Computed values

## O segregated at the fcc Ir Σ5 (210)[001] symmetric tilt GB, interstitial impurity, 3.03 impurity atoms per nm²
r2SCAN meta-GGA results
remark: the solute changed the boundary's structure
shortest O-Ir distance: 1.96 Å
Bader charge of the O solute: -0.89 e
expansion normal to the boundary, relative to the clean one: 0.20 Å

## a shorted capacitor of tetragonal (P4mm) BaTiO3 (001) between RuO2-ended SrRuO3(001) electrodes, 17 cation planes thick, ending in BaO, cubic perovskite SrRuO3 strained to fit the film, abrupt single-domain model, with Ca in place of all the outermost cations at its top interface
LDA on r2SCAN+rVV10 geometries results
remark: not checked against measurements
energy difference between the polarities (polarized up minus down): 0.00 J/m²

## zinc-blende GaP (F-43m), interstitial Mg, charge +2, no free-carrier scattering, 1e20 defects/cm³
PBEsol (partly with r2SCAN force constants) + T-matrix and Boltzmann transport results
remark: the same calculation in r2SCAN missed its lab check on dopants that give free carriers; the defect's scattering is probably a little low
mean phonon-defect scattering rate from the force-constant change alone (0.5 THz): 0.0032 ns⁻¹
mean phonon-defect scattering rate from the force-constant change alone (1 THz): 0.071 ns⁻¹
mean phonon-defect scattering rate from the force-constant change alone (1.5 THz): 0.63 ns⁻¹
mean phonon-defect scattering rate from the force-constant change alone (2 THz): 5.4 ns⁻¹
mean phonon-defect scattering rate from the force-constant change alone (3 THz): 72 ns⁻¹

## H interstitial in an amorphous In-Ga mixed oxide (In:Ga = 1:1 by moles of metal), N = 180 atoms, sample 7, E$_{F}$ − E$_{CBM}$ = 0, with respect to ½H$_{2}$
HISS results
remark: a learned potential made the glass; the activation energy is too high, to judge by measurements
lowest formation energy plus long-range migration barrier (charge +1): 0.80 eV

## NH$_{3}$(ads) → NH$_{2}$(ads) + H(ads) on the Ru(10$\bar{1}$5) surface
RPBE//rev-vdW-DF2 results
remark: not checked against measurements
reaction energy (each species adsorbed separately): -0.51 eV

## amorphous In-Ga-Zn oxide (In:Ga:Zn = 2:1:1), O atom (bonded to 3 In and 1 Ga at 1.99 to 2.44 Å), defect-free, quenched sample 3
HSE06 on r2SCAN geometries results
remark: such values missed their lab check; a learned potential made the glass
quadrupole coupling C_Q of ¹⁷O: -2.65 MHz

## D022 Al3Hf(112) under a thin melt-quenched SiO2 layer, layer atom density 39 per nm², sample mean (N = 2), simulation cell area 116 Å²
LAK + Boltzmann transport results
remark: the same calculation in r2SCAN missed its lab check on pure metals; a learned potential made the layer
diffuseness 1 - p of electron scattering (share of drift momentum lost, 0 if specular): 0.899
added resistivity times thickness per surface of a thick film (averaged over current directions): 23.78 μΩ cm nm
added resistivity times thickness per surface of a thick film (current along [11-1]): 27.51 μΩ cm nm
added resistivity times thickness per surface of a thick film (current along [1-10]): 20.04 μΩ cm nm

## cyclo-[CH(CH$_{2}$CH$_{3}$)CH$_{2}$CH$_{2}$CH$_{2}$CH$_{2}$] on Al-terminated RuAl(100)
rev-vdW-DF2 results
remark: this method missed its lab check
adsorption energy (negative if bound): -0.57 eV
formation energy (against CH4(g) and H2(g)): 4.07 eV

## the gas-phase reaction B(NEt2)3 + H2S → B(NEt2)2(SH) + HNEt2
ωB97M(2)//PBE0-D3(BJ) results
remark: not checked against measurements
reaction enthalpy at 298 K: 19.8 kJ/mol

## gallium arsenide, I incorporated on the As sublattice, charge +2, defect conc. 1E20 cm-3, w/o free-carrier scattering
r2SCAN + T-matrix and Boltzmann transport results
remark: this method missed its lab check on dopants that give free carriers; the defect's scattering is probably a little low
lattice thermal conductivity at 300 K (free paths limited by boundaries to 20 nm): 5.43 W/(m K)
lattice thermal conductivity at 300 K (free paths limited by boundaries to 100 nm): 9.92 W/(m K)
lattice thermal conductivity at 300 K (free paths limited by boundaries to 1000 nm): 16.1 W/(m K)

## substrate-free TiO$_{2}$ film (tetragonal rutile, P42/mnm) with (001) orientation and 10 layers of cations, zero adsorbate coverage
r2SCAN+rVV10 results
remark: not checked against measurements; the k-mesh can miss a band edge
electron affinity (from the bulk band edge, mean of both faces): 3.75 eV

## amorphous In-Zn mixed oxide with a molar In-to-Zn ratio of 5:1, O atom (bonded to 1 In and 3 Zn; 3.56 Å from the defect) at an O vacancy (charge +2; the missing O was bonded to 1 In and 2 Zn; nearest metals In at 2.4 Å, Zn at 2.4 Å, Zn at 2.7 Å, In at 3.6 Å and In at 3.7 Å)
r2SCAN meta-GGA results
remark: such values missed their lab check; a learned potential made the glass
quadrupole coupling C_Q of ¹⁷O: -2.69 MHz
field-gradient asymmetry η: 0.35

## gas-phase PO$_{2}$I fragmenting into PO$_{2}$ and atomic iodine
r2SCAN-D4//ωB97X-D3(BJ) results
remark: not checked against measurements
bond dissociation energy at 0 K: 2.18 eV

## (B, Gd)-codoped w-AlN with B on 12.5% and Gd on 12.5% of cation sites, zero external stress, random alloy modelled by one Al$_{36}$B$_{6}$Gd$_{6}$N$_{48}$ SQS
DFT (PBEsol) results
remark: the same calculation in r2SCAN+rVV10 missed its lab check
electromechanical coupling kt²: 8.1 %

## A15 Mo3Al (Pm-3n), (111) top surface, current in that plane and perpendicular to [10-1], single crystal with fully diffuse surfaces
r2SCAN + a Boltzmann size-effect model results
remark: not checked against measurements; its bulk resistivity comes from a calculation that missed its lab check
thin-film resistivity at 295 K (5 nm thick): 33.3 μΩ cm
thin-film resistivity at 295 K (10 nm thick): 27.0 μΩ cm
thin-film resistivity at 295 K (20 nm thick): 24.0 μΩ cm

## H interstitial near the amorphous HfO$_{2}$/amorphous In$_{3}$GaZn$_{2}$O$_{8}$ interface, 0.8 Å from interface 2 in a-In$_{3}$GaZn$_{2}$O$_{8}$, bonded to 1 O for q = +1 and to 1 In for q = -1, E$_{F}$ at the VBM of a-In$_{3}$GaZn$_{2}$O$_{8}$, relative to H$_{2}$ molecules
HISS results
remark: one site in one model; not checked against measurements
formation energy (charge +1): -3.49 eV
formation energy (charge -1): 4.73 eV

## ZnS(110) (B3 structure) with a partially dissociated H$_{2}$S layer (1:1 with surface Zn, one-third present as SH + H), band of the S-H stretch of SH2 bonded to Zn (the 2nd highest in wavenumber of 6 such; 3 modes per cell), computational cell 1.2 nm² in area
r2SCAN+rVV10 results
mean length of the stretching bonds: 1.362 Å
Cartesian force constant between the bond's two atoms (along the bond): 21.3 eV/Å²

## IGZO (P2/m, No. 10), Si incorporated on the Ga sublattice next to N incorporated on the O sublattice, Ga and Zn ordered in rows, charge +1, spin 1/2, on the O site with 2 Ga and 2 Zn at a mean 2.03 Å, about C1 symmetry, nucleus: O with 1 Ga at 1.85 Å and 2 Zn at 1.95 to 1.96 Å, 2.67 Å from the atom with the most spin
DD-PBE0 on HSE06 geometries results
isotropic ¹⁷O hyperfine coupling a: -30.6 MHz
axial ¹⁷O hyperfine coupling b (A∥ = a + 2b): -10.8 MHz
quadrupole coupling eQVzz/h of ¹⁷O: 3.41 MHz
net spin on the atom (in its Voronoi cell): 0.061 electrons

## the gas-phase reaction SiHMe(OEt)2 → Si(OEt)2 + CH4
PBE0-D3(BJ) results
reaction enthalpy at 298 K: 135.3 kJ/mol
reaction entropy at 298 K and 1 bar: 141 J/(mol K)

## HZO (Pc, No. 7), O interstitial next to Si incorporated on the Hf sublattice, ordered alloy, lowest-energy configuration for each charge state
HSE06 hybrid DFT results
remark: not checked against measurements
lowest principal value of the elastic dipole (positive if it expands the crystal) (charge +2, Fermi level at the valence band top): 3.5 eV
middle principal value of the elastic dipole (positive if it expands the crystal) (charge +2, Fermi level at the valence band top): 12.9 eV
highest principal value of the elastic dipole (positive if it expands the crystal) (charge +2, Fermi level at the valence band top): 19.0 eV

## Al atom inserted into amorphous Na$_{2}$Si$_{2}$O$_{5}$, charge state +3, averaged over the lowest-energy site in each cell
r2SCAN meta-GGA results
remark: this method missed its lab check; a learned potential made the glass
distance from Al to its nearest atom: 1.73 Å

## Zr(NMe2)4 adsorbed on Si0.5Ge0.5(100), with OH on each dimer's Si and H on its Ge, on alternate sides of the row, coverage 0.82 per nm², reacted: ZrC8H25N4 (with H from the surface, on O)
rev-vdW-DF2//r2SCAN+rVV10 results
remark: not checked against measurements; one random arrangement of the alloy; other products may be lower
reactive adsorption energy from the gas (negative if exothermic): -2.20 eV

## β-Si$_{3}$N$_{4}$(0001) terminated with 6.0 NH$_{2}$ and 6.0 NH groups per nm², reaction N-H* + Sn(NMe2)4 → N-Sn(NMe2)3* + HNMe2 (first ligand exchange), slab model with a 1.50 nm² lateral cell
HSE06-D3(BJ)//r2SCAN+rVV10 results
remark: not checked against measurements
adsorption energy before reaction (negative if bound): -0.96 eV
reaction energy (from the separated reactants to the separated products): -0.78 eV
reaction energy (from the separated reactants to the separated products, at the best site found): -0.84 eV
reaction energy (from the separated reactants to the adsorbed products, before desorption): -0.28 eV

## antipolar orthorhombic (Pbca) ZrO2 with Y on 3.12% of the cation sites and Nb on 3.12% of the cation sites, stress-free, one quasi-random Zr30YNbO64 cell
DFT (PBEsol) results
remark: not checked against measurements
shortest edge of the pseudocubic cell: 5.025 Å
middle edge of the pseudocubic cell: 5.075 Å
longest edge of the pseudocubic cell: 5.250 Å

## beta-gallium oxide (C2/m, No. 12), C incorporated on the O sublattice, charge +1, spin 1/2, on the O site with 3 Ga at a mean 1.87 Å, about Cs symmetry, nucleus: Ga with 5 O at 1.90 to 2.07 Å, 2.99 Å from the atom with the most spin
DD-PBE0 on HSE06 geometries results
remark: this charge is never the stable one; the isotropic part lacks core polarization
isotropic ⁶⁹Ga hyperfine coupling a: 30.5 MHz
axial ⁶⁹Ga hyperfine coupling b (A∥ = a + 2b): 1.95 MHz

## one Sc atom on defect-free freestanding single-layer 1H-MoSe$_{2}$
rev-vdW-DF2 on r2SCAN+rVV10 geometries results
remark: not checked against measurements; a trap on the path costs more to leave; assumes that the spin changes freely
barrier to pass through the sheet from where it lands: 1.16 eV

## first-layer C_Si antisite with one dangling bond and three C nearest neighbors close to the SiO$_{2}$ interface on the polar surfaces of 4H-SiC (model 4), 0.9 Å into the 4H-SiC from interface 1, the Si face, (0001), of 4H-SiC against SiO2, total charge 0, reaction: C• + H2S → C-SH + H
r2SCAN+rVV10 results
remark: one path at one site in one model; the released atom ends up bonded, not free; not checked against measurements
forward barrier: 1.00 eV
reverse barrier: 2.27 eV
reaction energy (final less initial state): -1.27 eV

## acid dissociation [VF(H$_{2}$O)$_{5}$]²⁺ ⇌ [VF(OH)(H$_{2}$O)$_{4}$]⁺ + H⁺ in water
ωB97M-V/SMD//B3LYP-D4 with 12 explicit outer waters results
remark: this method missed its lab check; the method's mean absolute error on like measurements is 1.6 log units
pKa at 25 °C: 2.2
standard Gibbs energy of reaction at 25 °C: 12.8 kJ/mol

## Li$_{4}$RhH$_{5}$ (I4/mmm, No. 139), after r2SCAN structural relaxation
r2SCAN + Boltzmann transport with a constant mean free path results
remark: this method missed its lab check
ordinary weak-field Hall coefficient at 295 K (negative if electron-like) (field along a): -0.042 ×10⁻¹⁰ m³/C
ordinary weak-field Hall coefficient at 295 K (negative if electron-like) (field along c): -6.30 ×10⁻¹⁰ m³/C
ordinary weak-field Hall coefficient at 295 K (negative if electron-like) (averaged over directions): -2.13 ×10⁻¹⁰ m³/C

## amorphous Al$_{2}$O$_{3}$ surface with an OH density of 7.2 nm⁻², MoOCl4 adsorbed on a full inhibitor layer of bis(dimethylamino)dimethylsilane (bound by SiMe2(NMe2)2 + H* → SiC4H12N* + C2H7N; 1.8 per nm²), less one molecule per cell,, A = 1.11 nm², P = 10 Pa
transition-state theory on r2SCAN+rVV10 results
remark: not checked against measurements; one patch of a glass that a learned potential made; the slab has a lower form; with estimated vibrations
log10 of the equilibrium fractional coverage by the intact molecule, ignoring reactions (400 °C): -5.8

## SiO$_{2}$ in non-crystalline form, reaction Si-O + NH3 → Si-NH2 + H-O of one molecule with one Si-O bond, representative scissile bond of 1.61 Å, attacked Si center 4-fold coordinated by O, departing O 2-fold by Si with a bond angle of 158°
r2SCAN+rVV10 results
remark: barely checked against measurements; a learned potential made the glass; probably about 0.2 eV too low, to judge by coupled cluster on molecules
transition-state energy (relative to the free gas and the empty glass): 1.70 eV

## BaNi$_{2}$P$_{2}$ (I4/mmm, No. 139), after r2SCAN structural relaxation
r2SCAN meta-GGA results
product ρλ of resistivity and mean free path (constant mean free path, along a): 8.15 ×10⁻¹⁶ Ω m²
product ρλ of resistivity and mean free path (constant mean free path, along c): 25.0 ×10⁻¹⁶ Ω m²
product ρλ of resistivity and mean free path (constant mean free path, from the conductivity's mean over directions): 10.5 ×10⁻¹⁶ Ω m²